Simulation summary

Within LAK, InCoF4 (P-43m, cubic) is found to have a largest spin moment on one atom of 2.638 μB.
Na2CdSnTe4 (I-42m) was studied in PBEsol, where its volume equals 29.8 Å³/atom.
Within PBE+U, BaBi2Mn2O8 (R-3, rhombohedral) is found to have a volume of 18.2 Å³/atom.
ZrWMo2N4 (P-3m1) was studied in SevenNet-l3i5 (machine-learned potential), where its shear modulus (Hill average) equals 97.87 GPa, its Young's modulus (Hill average) equals 271.1 GPa, its elastic constant C11 equals 477.1 GPa, its elastic constant C12 equals 305.7 GPa, its elastic constant C13 equals 345.8 GPa and its elastic constant C33 equals 666.9 GPa.
Cs2CuBiCl6 (P4/mmm, tetragonal) was studied in PET-MAD-S 1.6 (machine-learned potential), where its bulk modulus equals 30 GPa.
Co2Pd2Mn (R3m) (-2.4% biaxial strain in the (0001) plane) was studied in PBEsol, where its spin polarisation near the Fermi level equals -15.95 % and its mean in-plane stress, positive in tension equals -5.676 GPa.
Within rev-vdW-DF2, BeGeCTe (R3m, rhombohedral) is found to have a volume of 16.7 Å³/atom.
Within PBE, NbSe2F (Amm2, orthorhombic) is found to have a volume of 28.1 Å³/atom.
Fe3Ni5 (Pmm2, orthorhombic) (ε_biax = +1% in the (001) plane) was studied in PBEsol, where its magnetic moment equals 1.41 μB/atom.
Within LDA, Ga3AlO6 (Cm) is found to have a hole mass (harmonic mean over directions) of 3.944 m_e.
Within GFN1-xTB (tight binding), Al4P3Sb (Cm, monoclinic) (shear strain of +2.4% between the [010] and [001] directions) is found to have an energy relative to the unstrained cell of 1.379 meV/atom and a shear stress of 0.842 GPa.
rocksalt indium(III) phosphide (Fm-3m, cubic) was studied in PET-MAD-S 1.6 (machine-learned potential), where its bulk modulus equals 78 GPa. As measured, it has a bulk modulus of 130 GPa (6-coordinate, high-pressure phase).